The (010) facet of monoclinic SbGaS₂Te (Cc) (18.6 Å slab) was studied in PBEsol, where its conduction band minimum below the vacuum level equals 4.37 eV.

Within MACE-MPA-0 (machine-learned potential), monoclinic Sr₃IrO₆ (C2/m) is found to have a Γ-point frequency of the computational cell's topmost phonon branch of 681.4 1/cm.

orthorhombic Ti₃MoCo₂Si₃ (Amm2) was studied in HSE12s, where its average DOS within approximately ±0.4 eV of the Fermi level equals 0.340 states/eV per atom.

The (112̄0) facet of hexagonal HfCu₂ (P6/mmm) (6.3 Å slab) was studied in vdW-DF3-opt2, where its average DOS within approximately ±0.2 eV of the Fermi level equals 1.047 states/eV per atom.

Within HSE06, the (112̄0) facet of rhombohedral TiTaCN (R3m) (9.2 Å slab) is found to have a calculated Eg of 0.00 eV.

Within optPBE-vdW, the (110) facet of orthorhombic AgCu₃ (Imma) (7.9 Å slab) is found to have a calculated Eg of 0.00 eV.

A Hf atom occupying a Zr lattice site in orthorhombic lead(II) zirconate (substitution level 1/8) was studied in HSE06, where its lattice parameter a equals 5.914 Å, its b equals 11.79 Å, its lattice constant c equals 8.209 Å, its avg. dopant–NN distance (6 neighbors) equals 2.098 Å and its atomic volume change ΔΩ/Ω0 equals -0.132 %.

Within r2SCAN+D3(BJ)-ATM, neutral interstitial In in monoclinic In₅GaAl₂As₈ (Pm) (pure-element reservoirs, 32-atom supercell) (remark: doubtful: it includes the strain energy of another functional's geometry) is found to have a ΔEf of 2.38 eV.